DFT results

Q: What does rev-vdW-DF2 give for a single C adatom on bare ZrN(100) (remark: the same calculation in r2SCAN+rVV10 missed its lab check on barriers; the program warned about an electronic state)?
A: The minimum activation energy for surface diffusion by hopping is 1.937 eV.

Task: estimate the RPBE result for a single Co adatom on the Cu(111) surface whose outermost layer is one-quarter Mg (remark: not checked against measurements; the added element's arrangement is assumed).
Answer: minimum activation energy for surface diffusion by hopping 0.619 eV and exchange diffusion barrier with a surface atom 0.611 eV

Q: What does PBEsol give for a single H adatom on Ir(110) (remark: the same calculation in r2SCAN+rVV10 missed its lab check on barriers)?
A: The minimum activation energy for surface diffusion by hopping is 0.153 eV and the second-lowest directional hopping barrier for surface diffusion is 0.351 eV.

Task: estimate the RPBE result for Al/Zr(0001) (single adatom) (remark: the same calculation in r2SCAN+rVV10 missed its lab check on barriers; the program warned about an electronic state; the slab's magnetism may be an artefact).
Answer: minimum activation energy for surface diffusion by hopping 0.135 eV

Q: What does PBEsol give for an isolated Au adatom on strained Rh(111) (in-plane εxx = εyy = −1.5%) (remark: not checked against measurements)?
A: The minimum activation energy for surface diffusion by hopping is 0.131 eV.

Q: What does PBEsol give for an isolated Al adatom on strained Pt(111) (in-plane εxx = εyy = −1.5%) (remark: not checked against measurements)?
A: The minimum activation energy for surface diffusion by hopping is 0.224 eV.

Q: What does RPBE give for a single Mo adatom on the Al(111) surface whose outermost layer is one-quarter Zn (remark: not checked against measurements; the adatom is metastable, as it's lower once it enters or rearranges the surface; it may sink or react before it hops; the adatom is partly embedded, or the surface buckles under it; functionals disagree on its spin; the added element's arrangement is assumed)?
A: The minimum activation energy for surface diffusion by hopping is 0.432 eV and the exchange diffusion barrier with a surface atom is 0.009 eV.

Q: What does RPBE give for Hf/Mg(0001) (single adatom) (remark: the same calculation in r2SCAN+rVV10 missed its lab check on barriers; the adatom is partly embedded, or the surface buckles under it)?
A: The minimum activation energy for surface diffusion by hopping is 0.071 eV.